At the a learned potential, quasi-harmonic to first order, on a structure that the potential relaxed and DFT didn't level, Ti5Si3 (space group P63/mcm) shows a mean linear thermal expansion at 300 K by a learned potential of 8.0 10⁻⁶/K, a mean linear thermal expansion from 300 to 1000 K by a learned potential of 8.8 10⁻⁶/K, a mean Grüneisen parameter at 300 K by a learned potential of 1.45, a thermal pressure coefficient at 300 K by a learned potential of 3.38 MPa/K, a thermal expansion along a at 300 K by a learned potential of 5.5 10⁻⁶/K and a thermal expansion along b at 300 K by a learned potential of 5.5 10⁻⁶/K. Experimentally, Ti5Si3 (P63/mcm) has a linear thermal expansion coefficient of 11 10⁻⁶/K (298 K) and a linear thermal expansion coefficient of 7 10⁻⁶/K (hexagonal, in the basal plane, 298 to 1273 K).
According to a learned potential, quasi-harmonic to first order, on a structure that the potential relaxed and DFT didn't, molybdenum triboride (space group R-3m, No. 166) has a mean linear thermal expansion at 300 K by a learned potential of 4.1 10⁻⁶/K, a mean linear thermal expansion from 300 to 1000 K by a learned potential of 5.8 10⁻⁶/K, a mean Grüneisen parameter at 300 K by a learned potential of 1.25, a thermal pressure coefficient at 300 K by a learned potential of 3.31 MPa/K, a thermal expansion along a at 300 K by a learned potential of 3.3 10⁻⁶/K and a thermal expansion along b at 300 K by a learned potential of 3.3 10⁻⁶/K.
According to a learned potential, quasi-harmonic to first order, on a structure that the potential relaxed and DFT didn't, W7Mo24Pt (space group Fm-3m) has a mean linear thermal expansion at 300 K by a learned potential of 5.0 10⁻⁶/K, a mean linear thermal expansion from 300 to 1000 K by a learned potential of 5.3 10⁻⁶/K, a mean Grüneisen parameter at 300 K by a learned potential of 1.68, a thermal pressure coefficient at 300 K by a learned potential of 4.16 MPa/K, a thermal expansion along a at 300 K by a learned potential of 5.0 10⁻⁶/K and a thermal expansion along b at 300 K by a learned potential of 5.0 10⁻⁶/K.